Computed values

According to HSE06 on r2SCAN geometries, a Zn atom (bonded to 4 O; 2.55 Å from the defect) at an O vacancy holding two H (charge 0; as two H on metals; the missing O was bonded to 2 In and 2 Zn; nearest metals Zn at 1.9 Å, In at 2.4 Å, Zn at 2.6 Å, In at 2.8 Å and Zn at 3.0 Å) in non-crystalline In-Zn oxide of metal composition In:Zn = 1:2 (remark: such values missed their lab check; a learned potential made the glass; the sign means little, as η is near 1) has a nuclear quadrupole coupling constant C_Q of ⁶⁷Zn of -18.7 MHz.
At the r2SCAN meta-GGA level, a Zn atom (bonded to 4 O; 2.46 Å from the defect) at interstitial H (charge +1; as a hydroxyl; nearest metals Zn at 2.3 Å, Zn at 2.5 Å, Zn at 2.5 Å, Zn at 2.5 Å and In at 2.6 Å) in non-crystalline In-Zn oxide of metal composition In:Zn = 1:3 (remark: such values missed their lab check; a learned potential made the glass) shows a nuclear quadrupole coupling constant C_Q of ⁶⁷Zn of 51.3 MHz and a quadrupolar asymmetry parameter η$_{Q}$ of 0.17.
According to r2SCAN meta-GGA, a Zn atom (bonded to 4 O; 3.94 Å from the defect) at an O vacancy holding one H (charge -1; as H on metal; the missing O was bonded to 2 Ga and 1 Zn; nearest metals Zn at 1.8 Å, Ga at 1.9 Å, Ga at 2.1 Å, Zn at 2.7 Å and Ga at 3.4 Å) in non-crystalline Ga-Zn oxide of metal composition Ga:Zn = 1:2 (remark: such values missed their lab check; a learned potential made the glass; metals trap two of the electrons, and in HSE06 such forms are almost never as stable as charge +1) has a nuclear quadrupole coupling constant C_Q of ⁶⁷Zn of 31.4 MHz and a quadrupolar asymmetry parameter η$_{Q}$ of 0.28.
According to r2SCAN meta-GGA, a Zn atom (bonded to 4 O; 3.73 Å from the defect) (the higher in coupling of 2 such) at interstitial H (charge -1; as H on metal; nearest metals Ga at 1.6 Å, In at 1.9 Å, Zn at 2.7 Å, Zn at 3.0 Å and Ga at 3.2 Å) in a-In–Ga–Zn–O with cation ratio In:Ga:Zn = 2:1:3 (remark: such values missed their lab check; a learned potential made the glass; usually not the lowest form at this charge) has a nuclear quadrupole coupling constant C_Q of ⁶⁷Zn of 23.5 MHz and a quadrupolar asymmetry parameter η$_{Q}$ of 0.31.
At the r2SCAN meta-GGA level, a Zn atom (with a share of the trapped electrons; neighbours O at 2.01, 2.02 and 2.03 Å; nearest metal Zn at 2.56 Å; 1.86 Å from the defect) at an O vacancy with one H 3.7 Å away (charge -1; as H on metal; the missing O was bonded to 1 In and 2 Zn; the metals nearest to the vacant site are In at 1.7 Å, Zn at 1.8 Å, Zn at 1.9 Å, Zn at 2.5 Å and Zn at 3.2 Å) in low-density non-crystalline InGaZnO$_{4}$ (mass density 5.24 g/cm³) (remark: such values missed their lab check; a learned potential made the glass; metals trap two of the electrons, and in HSE06 such forms are almost never as stable as charge +1) shows a nuclear quadrupole coupling constant C_Q of ⁶⁷Zn of -10.7 MHz and a quadrupolar asymmetry parameter η$_{Q}$ of 0.80.
According to r2SCAN meta-GGA, a Zn atom (bonded to 4 O at 1.88 to 2.01 Å) in amorphous In-Ga-Zn oxide (In:Ga:Zn = 3:2:1) (defect-free, quenched sample 3) (remark: such values missed their lab check; a learned potential made the glass) has a nuclear quadrupole coupling constant C_Q of ⁶⁷Zn of -23.2 MHz and a quadrupolar asymmetry parameter η$_{Q}$ of 0.39.
According to r2SCAN meta-GGA, a Zn atom (bonded to 5 O at 1.98 to 2.17 Å) in a-In–Ga–Zn–O with cation ratio In:Ga:Zn = 3:1:1 (defect-free, melt-quenched sample 7) (remark: such values missed their lab check; a learned potential made the glass) has a nuclear quadrupole coupling constant C_Q of ⁶⁷Zn of 23.2 MHz and a quadrupolar asymmetry parameter η$_{Q}$ of 0.43.
According to r2SCAN meta-GGA, a Zn atom (bonded to 4 O at 1.96 to 2.05 Å) in non-crystalline Ga-Zn oxide of metal composition Ga:Zn = 1:1 (defect-free, melt-quenched sample 5) (remark: such values missed their lab check; a learned potential made the glass) has a nuclear quadrupole coupling constant C_Q of ⁶⁷Zn of -12.9 MHz and a quadrupolar asymmetry parameter η$_{Q}$ of 0.39.
According to HSE06 on r2SCAN geometries, a Zn atom (bonded to 3 O; 3.77 Å from the defect) at an O vacancy holding one H (charge +1; as H on metal; the missing O was bonded to 4 Zn; nearest metals Zn at 1.9 Å, Zn at 2.0 Å, Zn at 2.1 Å, Zn at 2.1 Å and Zn at 3.5 Å) in non-crystalline In-Zn oxide of metal composition In:Zn = 1:5 (remark: such values missed their lab check; a learned potential made the glass) has a nuclear quadrupole coupling constant C_Q of ⁶⁷Zn of 51.9 MHz.
At the LAK on r2SCAN geometries level, a Zn atom (bonded to 4 O; to 5 O without the defect; 2.47 Å from the defect) at an O vacancy holding one H (charge +1; as H on metal; the missing O was bonded to 3 In and 1 Zn; nearest metals In at 2.2 Å, In at 2.5 Å, Zn at 2.5 Å, In at 2.5 Å and In at 3.0 Å) in a-In–Ga–Zn–O with cation ratio In:Ga:Zn = 1:3:6 (remark: such values missed their lab check; a learned potential made the glass) shows a nuclear quadrupole coupling constant C_Q of ⁶⁷Zn of 21.4 MHz.
According to LAK on r2SCAN geometries, a Zn atom (neighbours O at 1.87, 1.91, 2.07, 2.15 and 2.46 Å; nearest metal Ga at 2.72 Å; 2.26 Å from the defect) at interstitial H (charge +1; as a hydroxyl; nearest metals Zn at 2.3 Å, Zn at 2.3 Å, Zn at 2.5 Å, Zn at 2.6 Å and Zn at 2.6 Å) in amorphous Ga-Zn oxide (Ga:Zn = 1:5) (remark: such values missed their lab check; a learned potential made the glass) has a nuclear quadrupole coupling constant C_Q of ⁶⁷Zn of -30.1 MHz and a quadrupolar asymmetry parameter η$_{Q}$ of 0.59.
According to r2SCAN meta-GGA, a Zn atom (bonded to 4 O; 3.66 Å from the defect) at interstitial H (charge +1; as a hydroxyl; nearest metals Ga at 2.5 Å, Zn at 2.5 Å, Zn at 2.6 Å, In at 2.8 Å and Ga at 3.0 Å) in a-In–Ga–Zn–O with cation ratio In:Ga:Zn = 1:2:1 (remark: such values missed their lab check; a learned potential made the glass) has a nuclear quadrupole coupling constant C_Q of ⁶⁷Zn of 11.8 MHz and a quadrupolar asymmetry parameter η$_{Q}$ of 0.56.
According to LAK on r2SCAN geometries, a Zn atom (bonded to 4 O; 2.53 Å from the defect) at two interstitial H from a split H2 (charge 0; as one H on metal and a hydroxyl; the metals nearest to either H are In at 1.9 Å, Zn at 2.4 Å, Zn at 2.4 Å, Zn at 2.5 Å and Zn at 2.5 Å) in amorphous In-Ga-Zn oxide (In:Ga:Zn = 2:1:2) (remark: such values missed their lab check; a learned potential made the glass) has a nuclear quadrupole coupling constant C_Q of ⁶⁷Zn of 21.8 MHz.
According to LAK on r2SCAN geometries, a Zn atom (bonded to 4 O; to 3 O without the defect; 3.86 Å from the defect) at an O vacancy holding one H (charge -1; as H on metal; the missing O was bonded to 3 Ga; nearest metals Ga at 1.5 Å, Ga at 1.5 Å, Ga at 1.8 Å, Ga at 3.3 Å and Ga at 3.5 Å) in non-crystalline Ga-Zn oxide of metal composition Ga:Zn = 5:1 (remark: such values missed their lab check; a learned potential made the glass; metals trap two of the electrons) has a nuclear quadrupole coupling constant C_Q of ⁶⁷Zn of 30.8 MHz.
According to HSE06 on r2SCAN geometries, a Zn atom (bonded to 5 O and 1 H; to 5 O without the defect; 2.25 Å from the defect) at interstitial H (charge -1; as H on metal; nearest metals Zn at 1.6 Å, Zn at 2.2 Å, Zn at 2.7 Å, In at 2.8 Å and Zn at 3.0 Å) in non-crystalline In-Zn oxide of metal composition In:Zn = 2:1 (remark: such values missed their lab check; a learned potential made the glass; usually not the lowest form at this charge; includes a lasting rearrangement of the glass; the sign means little, as η is near 1) has a nuclear quadrupole coupling constant C_Q of ⁶⁷Zn of -14.5 MHz.
At the LAK on r2SCAN geometries level, a Zn atom (with a share of the trapped electrons; neighbours O at 1.91, 2.00 and 2.09 Å; nearest metal In at 2.51 Å; 3.61 Å from the defect) at interstitial H (charge -1; as a hydroxyl; nearest metals Zn at 2.5 Å, In at 2.6 Å, In at 2.8 Å, Zn at 2.8 Å and In at 3.5 Å) in non-crystalline In-Zn oxide of metal composition In:Zn = 1:1 (remark: such values missed their lab check; a learned potential made the glass; it may ionize in a larger cell; metals trap two of the electrons, and in HSE06 such forms are almost never as stable as charge +1; includes a lasting rearrangement of the glass) shows a nuclear quadrupole coupling constant C_Q of ⁶⁷Zn of -22.5 MHz and a quadrupolar asymmetry parameter η$_{Q}$ of 0.49.
At the LAK on r2SCAN geometries level, a Zn atom (with a share of the trapped electrons; neighbours O at 1.94, 1.96 and 2.06 Å; nearest metal In at 2.65 Å; 4.12 Å from the defect) at interstitial H (charge -1; as a hydroxyl; nearest metals In at 2.5 Å, In at 2.6 Å, In at 2.6 Å, In at 2.8 Å and In at 2.9 Å) in amorphous In-Zn oxide (In:Zn = 5:1) (remark: such values missed their lab check; a learned potential made the glass; it may ionize in a larger cell; metals trap two of the electrons, and in HSE06 such forms are almost never as stable as charge +1) shows a nuclear quadrupole coupling constant C_Q of ⁶⁷Zn of -17.5 MHz and a quadrupolar asymmetry parameter η$_{Q}$ of 0.23.
At the HSE06 on r2SCAN geometries level, a Zn atom (bonded to 4 O; 3.93 Å from the defect) at an O vacancy holding one H (charge -1; as H on metal; the missing O was bonded to 2 In and 1 Ga; nearest metals Ga at 1.6 Å, In at 1.7 Å, In at 2.4 Å, Zn at 3.3 Å and Zn at 3.7 Å) in a-In–Ga–Zn–O with cation ratio In:Ga:Zn = 5:1:6 (remark: such values missed their lab check; a learned potential made the glass; it may ionize in a larger cell; metals trap two of the electrons, and in HSE06 such forms are almost never as stable as charge +1) shows a nuclear quadrupole coupling constant C_Q of ⁶⁷Zn of 26.4 MHz.
According to HSE06 on r2SCAN geometries, a Zn atom (bonded to 4 O; 3.70 Å from the defect) at interstitial H (charge +1; as a hydroxyl; nearest metals Zn at 2.4 Å, Ga at 2.4 Å, Ga at 2.6 Å, Zn at 2.6 Å and Ga at 2.8 Å) in amorphous Ga-Zn oxide (Ga:Zn = 2:1) (remark: such values missed their lab check; a learned potential made the glass; includes a lasting rearrangement of the glass; the sign means little, as η is near 1) has a nuclear quadrupole coupling constant C_Q of ⁶⁷Zn of 22.9 MHz.
According to HSE06 on r2SCAN geometries, a Zn atom (bonded to 4 O; to 3 O without the defect; 3.40 Å from the defect) at an O vacancy with one H 2.4 Å away (charge -1; as H on metal; the missing O was bonded to 1 In, 1 Ga and 2 Zn; the metals nearest to the vacant site are Zn at 1.5 Å, Zn at 1.6 Å, In at 2.0 Å, Ga at 3.0 Å and Ga at 3.6 Å) in amorphous In-Ga-Zn oxide (In:Ga:Zn = 1:1:2) (remark: such values missed their lab check; a learned potential made the glass; it may ionize in a larger cell; metals trap two of the electrons, and in HSE06 such forms are almost never as stable as charge +1; includes a lasting rearrangement of the glass) has a nuclear quadrupole coupling constant C_Q of ⁶⁷Zn of -24.2 MHz.
At the HSE06 on r2SCAN geometries level, a Zn atom (bonded to 3 O; to 4 O without the defect; 1.90 Å from the defect) at an O vacancy (charge 0; the missing O was bonded to 4 Zn; nearest metals Zn at 1.6 Å, Zn at 1.9 Å, Zn at 1.9 Å, Zn at 3.0 Å and In at 3.6 Å) in a-In–Ga–Zn–O with cation ratio In:Ga:Zn = 1:1:4 (remark: such values missed their lab check; a learned potential made the glass) shows a nuclear quadrupole coupling constant C_Q of ⁶⁷Zn of -8.0 MHz.